Calculated properties

Crystal & Symmetry & System & Theory & Result \\
\hline
Ti3Ir2Ge3 & P-62m & (10-10) surface, 18.3 Å film & DFT-PBEsol & work function Φ 4.64 eV \\
ZrNiBi & F-43m, #216 & - & SCAN+rVV10 & DOS within ~0.2 eV of E$_F$ 0.606 states/eV per atom; average Fermi velocity 4.767 10⁵ m/s \\
Sr2PtZn3Ge4 & P-4m2 & neutral Pt-on-Ge antisite (site 1 of 3), 30-atom cell, from the pure elements & DFT-r2SCAN & defect formation enthalpy ΔH$_f$ -0.87 eV \\
Ti4VIr3 & I4/mmm & (100) surface, 8.7 Å film & DFT-PBEsol & surface energy per unit area 2.48 J m⁻² \\
Ba$_5$Sr$_2$ & - & thin film exposing the (11-20) face, parent-cubic {110} orientation, thickness of about 10 Å, with replacement of the outermost barium by potassium & DFT-PBEsol & work function Φ 2.37 eV \\
V$_3$RhAu & I4mm, #107 & silver substitutional on rhodium, 1/5 substitution & DFT-r2SCAN & length of lattice vector a 3.033 Å; unit-cell edge length c 15.56 Å; mean dopant-site bond length (CN = 13) 2.853 Å; relative change in volume per atom 0.753 % \\
Sc$_4$ZrCu$_5$ & P4/mmm, #123 & - & HISS & DOS within ~0.2 eV of E$_F$ 0.591 states/eV per atom \\
Sr$_2$HgAsSb & Cmc2$_1$, #36 & - & MACE-MPA-0 (machine-learned potential) & formation energy from the elements -0.82 eV/atom \\